Computed values

Crystal	Symmetry	System	Theory	Remark	Result
(0001)-oriented β-Si3N4 with surface concentrations of 6.0 × 10¹⁴ NH2/cm² and 6.0 × 10¹⁴ NH/cm²	-	C atom (bonded to 2 H, O and C; one of 4 alike) of intact adsorbed Hf(OEt)4, coverage 0.67 per nm²	r2SCAN+rVV10	-	bonded C–H distance 1.10 angstrom; bonded C–O distance 1.41 angstrom; d_C-C 1.52 angstrom; vertical distance above the highest heavy atom of the adsorbate-free surface 2.3 angstrom
gas-phase reaction ZnEt2 → ZnHEt + C2H4	-	-	transition-state theory on CCSD(T)//PBE0-D3(BJ)	not checked against measurements	base-10 logarithm of the high-pressure limiting rate constant (in s⁻¹) at 200 °C -8.5; base-10 logarithm of the high-pressure limiting rate constant (in s⁻¹) at 300 °C -4.8; base-10 logarithm of the high-pressure limiting rate constant (in s⁻¹) at 400 °C -2.2
gas-phase dissociative electron attachment e⁻ + V(OMe)2 → V(OMe) + OCH3⁻	-	-	ωB97M-V//ωB97X-D3(BJ)	not checked against measurements	0 K thermochemical limit for the reaction 3.26 eV
Ga2O3 (amorphous)	-	O atom (bonded to 3 Ga; 2.32 Å from the defect) at interstitial H (charge +1; as a hydroxyl; nearest metals Ga at 2.4 Å, Ga at 2.6 Å, Ga at 2.6 Å, Ga at 3.1 Å and Ga at 3.4 Å)	HSE06 on r2SCAN geometries	such values missed their lab check; a learned potential made the glass; includes a lasting rearrangement of the glass	C_Q(¹⁷O) 5.91 MHz
OH adsorbed on TiN(111), with a full layer of NH in the places of the next N	-	coverage 1.08 per nm², intact	RPBE	an idealized termination; a bond of the surface opens	shortest bond length between an O atom of the adsorbate and an Ti atom of the surface 1.85 angstrom
a-Al2O3 slab with 7.2 surface OH per nm²	-	reaction O-H* + MoO2Br2 → O-MoO2Br* + HBr, 1.11 nm² cell	optB88-vdW//r2SCAN+rVV10	not checked against measurements; one patch of a glass that a learned potential made; other bonds change too; the slab has a lower form	ΔE_rxn (separated reactants → adsorbed products) -1.46 eV; reaction energy from the separated reactants to the separated products -0.93 eV; energy required to desorb the gaseous product 0.53 eV
SiHI3_ads on copper (111)	-	-	detailed balance with unit sticking on r2SCAN+rVV10//rev-vdW-DF2	the same calculation in rev-vdW-DF2 missed its lab check on binding energies; some starts fell apart, so it may be short-lived	log₁₀ of the desorption rate coefficient in s⁻¹ at 200 °C 5.0; log₁₀ of the desorption rate coefficient in s⁻¹ at 300 °C 6.9; log₁₀ of the desorption rate coefficient in s⁻¹ at 400 °C 8.3
YCoC2	Amm2	r2SCAN structure, axes a < b < c	r2SCAN + Boltzmann transport with a constant relaxation time	this method missed its lab check on Hall coefficients for a constant mean free path; the mean Hall coefficient's sign depends on the scattering that is assumed	ordinary RH at 295 K (H ∥ a, low-field limit, negative if electron-like) 5.31 ×10⁻¹⁰ m³/C; low-field ordinary Hall constant at 295 K for a field applied along the b direction (positive if hole-like) 2.58 ×10⁻¹⁰ m³/C; 295 K low-field ordinary Hall coefficient (B along c, electrons negative, holes positive) -9.22 ×10⁻¹⁰ m³/C; direction-averaged ordinary low-field Hall coefficient RH at 295 K (negative for electrons) -0.444 ×10⁻¹⁰ m³/C
wurtzite AlN alloyed with Be and Hf at 8.33% and 8.33% of the cation sites, respectively	-	stress-free, one quasi-random Al40Be4Hf4N48 cell	LDA	not checked against measurements	unit-cell parameter a 3.116 angstrom; c-axis lattice constant 4.909 angstrom
2H-molybdenum(IV) sulfide	P6_3/mmc	tantalum at the molybdenum position (Ta_Mo)	HSE	this method missed its lab check	most positive thermodynamically stable charge state 0.00 e; minimum stable charge state -1 e
EtI adsorbed on Si0.5Ge0.5(100)-(2×1), with one H on each dimer atom	-	coverage 0.82 per nm², intact	RPBE-D3//r2SCAN+rVV10	not checked against measurements; one random arrangement of the alloy	E_ads (negative for stable adsorption) -0.34 eV
one Al atom on free-standing monolayer h-BN with a single B vacancy, at 2% biaxial tension	-	-	RPBE on r2SCAN+rVV10 geometries	not checked against measurements; the saddle is unconfirmed; leaving the opening costs more	cross-layer diffusion barrier starting at the landing site 0.01 eV
amorphous InGaO_x (In/Ga = 1/1)	-	Ga atom (bonded to 4 O; 3.67 Å from the defect) at an O vacancy (charge 0; the missing O was bonded to 2 In and 1 Ga; nearest metals Ga at 1.7 Å, In at 1.9 Å, In at 2.0 Å, Ga at 3.7 Å and In at 3.7 Å)	LAK on r2SCAN geometries	such values missed their lab check; a learned potential made the glass; the structure isn't a minimum in HSE06; the sign means little, as η is near 1	⁷¹Ga QCC (C_Q) -4.7 MHz
O-O dimer formed by self-trapped holes (peroxide, defect charge +2) in an amorphous oxide with cation ratio In:Ga:Zn = 1:4:1	-	on atoms within a few Å of an O site at the top of the valence band, originally bonded to Ga at 1.86 Å, Zn at 2.01 Å, Zn at 2.03 Å, Zn at 2.19 Å, Fermi level at the conduction band minimum, against the perfect film	HSE06 (relaxed in HSE06)	a learned potential made the glass; not checked against measurements, and a related check on crystals missed; one site in one model	energy required to form the defect in charge state +2 4.13 eV
gas-phase ion-pair formation e⁻ + Si(NMe2)2(OH) → Si(NMe2)(OH)⁺ + NMe2⁻ + e⁻	-	-	B2GP-PLYP-D3(BJ)//ωB97X-D3(BJ)	not checked against measurements	0 K thermochemical limit for the reaction 9.56 eV
Si(111), with one Cl on each top Si atom, after replacing 7.8 Cl per nm² by F	-	removal of one surface atom as SiF(g), 1.15 nm² cell	RPBE//r2SCAN+rVV10	not checked against measurements; an upper bound	minimum removal energy over the sites sampled, any ligands coming from the surface 4.97 eV
clean (-111) surface of monoclinic HfO2	-	ordered monolayer of the thiol C8H18S (R-SH → RS* + H*, R = octyl, H* on a surface anion), 2.29 molecules per nm², 1 per cell	rev-vdW-DF2	this kind of calculation missed its lab check	ML thickness (top atom of uncoated substrate to top atom of film, leaving out H) 4.9 angstrom
reaction Co(iPr-dad)2* → Co(CH3CH(CH3)NCHCNCH(CH3)CH3)(iPr-dad)* + H* on Si-terminated CoSi2(111)	-	iPr-dad: 1,4-diisopropyl-1,4-diazabutadiene	harmonic transition-state theory on RPBE//rev-vdW-DF2	the reactant is unbound in this method, so this means little	log₁₀ of the forward rate constant kf (s⁻¹) at 200 °C 4.4; log₁₀ of the forward rate constant kf (s⁻¹) at 300 °C 5.8; log₁₀ of the forward rate constant kf (s⁻¹) at 400 °C 6.9
RbGa7	R-3m	r2SCAN structure	HSE	-	ballistic-limit conductance per cross-sectional area, current crossing the (0001) plane 0.0526 ×10¹⁵ S/m²; ballistic-limit conductance per cross-sectional area, current crossing the (10-10) plane 0.181 ×10¹⁵ S/m²; ballistic-limit conductance per cross-sectional area, current crossing the (11-20) plane 0.183 ×10¹⁵ S/m²; ballistic-limit conductance per cross-sectional area, current crossing the (10-11) plane 0.177 ×10¹⁵ S/m²
amorphous InGaO_x (In/Ga = 3/1)	-	In atom (bonded to 5 O at 2.07 to 2.13 Å), defect-free, quenched sample 1	LAK on r2SCAN geometries	such values missed their lab check, which had only other elements; a learned potential made the glass	¹¹⁵In nuclear quadrupole coupling constant (C_Q) -72 MHz
zinc-blende boron monophosphide	-	hydrogen at the phosphorus position (H_P), neutral, H relaxed off the site, 1e20 defects/cm³, 300 K, relaxation-time approximation	r2SCAN + T-matrix and Boltzmann transport	this method missed its lab check	phonon frequency at 50% thermal conductivity accumulation 3.3 THz; cutoff phonon mean free path for 50% accumulation of κ_lat 600 nm
hydrogen adatom on the (0001) surface of ruthenium	-	-	optB88-vdW//rev-vdW-DF2	the same calculation in rev-vdW-DF2 missed its lab check	H2(g)-referenced formation energy -0.56 eV
bare Mo(110)	-	Hf atom (in C11H13Hf; bonded to H and 11 C, and to 3 Mo of the surface) of reacted HfCp2Me2 (split into C11H13Hf (on Mo) and CH3 (on Mo)), coverage 0.89 per nm²	r2SCAN ΔSCF on r2SCAN+rVV10 geometries	its lab check passed, but had no case like this; its calibration, in a metal, may not carry over; other products may be lower; less sure for a transition metal in a compound	Hf 4f7/2 BE (vs. EF, one-point calibration to experiment) 15.45 eV
Al3Sc (L12, Cu3Au structure type), Σ5 (210)[001] symmetric tilt GB, Si on Sc site	-	one solute atom per 1.12 nm²	GGA-PBEsol	not checked against measurements; the solute relaxes over 1 Å off that site	energy change on moving the solute from a substitutional site in bulk Al3Sc to the most stable segregation site -1.07 eV
Al2Y	Fd-3m	-	r²SCAN	not checked against measurements	squared free-carrier (Drude) plasma energy 13.8 eV²
Li–Bi pair (neutral atoms, isolated)	-	lowest electronic state found, classical scattering by the repulsive part of the potential, Li striking Bi at rest, by laboratory energy	scalar-relativistic r2SCAN	not checked against measurements	nuclear stopping power per unit atomic number density at 103 eV 16.0 eV Å²; nuclear stopping power per unit atomic number density at 310 eV 25.8 eV Å²; nuclear stopping power per unit atomic number density at 1033 eV 37.5 eV Å²; nuclear stopping power per unit atomic number density at 3100 eV 47.1 eV Å²
one HF molecule on free-standing monolayer 1H-WS2 with two S vacancies, one in each face and as close as they can be	-	in its physisorption well	HSE06-D3(BJ) on r2SCAN+rVV10 geometries	the molecule can also react with the sheet	calculated band gap at Γ for a periodic sheet of 79 atoms 1.79 eV
baddeleyite (zirconium oxide)	-	vacant zirconium site (Va_Zr), net spin 0 μB at charge -2 and 1 μB at charge -3, in a metastable form at charge -2	HISS	one charge is never the lowest (negative U); a lower electronic state was found; one vibration describes it poorly; the host also self-traps holes; such barriers missed their lab check, and real ones can be far lower	classical hole trapping barrier from configuration-coordinate potential energy curves, defect charge -3 before capture 0.19 eV
HF2⁻ pathway for Si–O cleavage of the SiO_xN_y model cluster Si(NH2)2(OH)-OSiH3 in water	-	3 further explicit waters, etchant at 1 mol/L, a second alternative to the lowest path found, associative path	r2SCAN-D4/SMD//B3LYP-D4	this method missed its lab check	Gibbs free energy barrier at 25 °C (largest rise from the reactants or any preceding minimum) 78.0 kJ/mol
amorphous multicomponent oxide with In, Ga and Zn cations in a mole ratio of 3:1:1	-	In atom (bonded to 5 O and 1 H; to 6 O without the defect; 1.84 Å from the defect) at an O vacancy holding one H (charge +1; as H on metal; the missing O was bonded to 2 In and 1 Zn; nearest metals In at 1.8 Å, Zn at 1.9 Å, In at 2.1 Å, In at 3.3 Å and Zn at 3.4 Å)	HSE06 on r2SCAN geometries	such values missed their lab check, which had only other elements; a learned potential made the glass; includes a lasting rearrangement of the glass	¹¹⁵In nuclear quadrupole coupling constant (C_Q) 159 MHz
first transition state in the aqueous cleavage of the Ti-N bond of Ti(OH)3-NH2 (a cluster model of the oxidised surface of a nitride of Ti) by HCl	-	3 further explicit waters, etchant at 1 mol/L, its parts already together, a path on which the metal first binds the new group; at this point: Ti-Cl forms	B3LYP-D4/C-PCM	-	Ti–N(leaving group) distance 1.852 angstrom; imag. freq. (abs. value) 86 1/cm; length of the partially formed Ti-Cl bond 3.149 angstrom; angle of the bond being formed to the leaving-group bond 171 degrees
gaseous CF2ClCF2Cl	-	name: 1,2-dichlorotetrafluoroethane	ωB97M-V//ωB97X-D3(BJ)	DFT may falsely share the charge between the ion's pieces	change in the cation's energy on relaxing from the neutral's geometry (the cation is much stretched) -0.90 eV